DFT results

Formula & Symmetry & Method & Result \\
\hline
trigonal BaNbAsO$_{6}$ & P312 & r2SCAN with spin–orbit coupling & band gap E$_{g}$ including spin-orbit coupling (r2SCAN) 2.62 eV \\
rhombohedral TlInAl$_{2}$Cl$_{8}$ & R$\bar{3}$ & r2SCAN+rVV10 & average volume of thallium atoms by Bader partitioning 32.2 Å3; average volume of indium atoms by Bader partitioning 32.3 Å3; average volume of aluminum atoms by Bader partitioning 4.5 Å3; average volume of chlorine atoms by Bader partitioning 33.1 Å3 \\
monoclinic Ca$_{3}$Pt$_{3}$Ga$_{8}$ & C2/m & r²SCAN & interband imaginary permittivity ε″ at 0.5 eV 70; interband imaginary permittivity ε″ at 0.75 eV 56; interband imaginary permittivity ε″ at 1 eV 44; interband imaginary permittivity ε″ at 1.25 eV 40; interband imaginary permittivity ε″ at 1.5 eV 31; interband imaginary permittivity ε″ at 2 eV 23 \\
trigonal Mg$_{2}$In$_{2}$SeS$_{4}$ & P$\bar{3}$m1 & r2SCAN+rVV10 & E$_{hull}$ 55 meV per atom; cohesive energy (E$_{coh}$) 3.78 eV/atom; mass density 3.91 g cm⁻³ \\
tetragonal Ba$_{2}$PtAu$_{3}$Ga$_{4}$ & P$\bar{4}$m2 & r²SCAN & nearest-neighbour Au–Ga distance 2.60 angstrom; nearest-neighbour Pt–Ga distance 2.60 angstrom; nearest-neighbour Ba–Pt distance 3.48 angstrom \\
cubic GaRh$_{5}$S$_{8}$ & F$\bar{4}$3m & r²SCAN & formation enthalpy -0.60 eV/atom \\
orthorhombic Y$_{3}$Bi$_{2}$Te & Immm & r2SCAN+rVV10 & interband imaginary permittivity ε″ at 3 eV 11; interband imaginary permittivity ε″ at 5 eV 9.3 \\
Mn4Fe2GeSi & P-4m2 & r²SCAN & nearest-neighbour Mn–Fe distance 2.55 angstrom; nearest-neighbour Mn–Ge distance 2.55 angstrom; nearest-neighbour Mn–Si distance 2.55 angstrom \\
orthorhombic HfTi$_{6}$Bi & Amm2 & r²SCAN & magnetic moment per atom 0.00 μ_B/atom \\
Sc2ZrGa4 & Immm & r²SCAN & Sc-site V$_{zz}$ -0.47 ×10²¹ V/m²; (V$_{xx}$ − V$_{yy}$)/V$_{zz}$ at the Sc site 0.30; modulus of the scandium nuclear quadrupole coupling e²Qq/h 2.51 MHz; highest Sc NQR frequency 0.533 MHz; Zr-site V$_{zz}$ 0.86 ×10²¹ V/m²; (V$_{xx}$ − V$_{yy}$)/V$_{zz}$ at the Zr site 0.59 \\
orthorhombic Y$_{6}$Fe$_{2}$In & Immm & r²SCAN & average volume of yttrium atoms by Bader partitioning 22.2 Å3; average volume of iron atoms by Bader partitioning 29.5 Å3; average volume of indium atoms by Bader partitioning 45.9 Å3 \\
BaCaAs & I4/mmm & r2SCAN+rVV10 & elastic stiffness C11 68.1 GPa; elastic stiffness C12 20.5 GPa; elastic stiffness C13 13.2 GPa; elastic stiffness C33 85.3 GPa; elastic stiffness C44 17.4 GPa; elastic stiffness C66 39.3 GPa \\